DFT results

Ru(PF₃) adsorbed on RuAl(110) exposing both Al and Ru atoms by rev-vdW-DF2 → shortest bond from adsorbate Ru to surface Ru 2.29 Å, shortest Ru-Al distance (adsorbate Ru, surface Al) 2.60 Å, length of the Ru–P bond in the adsorbed state 2.25 Å, length of the F–P bond in the adsorbed state 1.58 Å
Ru(acac)2(CO)2 adsorbed on Ru(10-11), acac: acetylacetonate by rev-vdW-DF2 → shortest bond from adsorbate Ru to surface Ru 2.73 Å, shortest C-Ru distance (adsorbate C, surface Ru) 1.97 Å, shortest H-Ru distance (adsorbate H, surface Ru) 1.90 Å, shortest O-Ru distance (adsorbate O, surface Ru) 2.03 Å, max. C-H bond length (adsorbate) 1.17 Å, largest C-C bond length inside the adsorbate 1.52 Å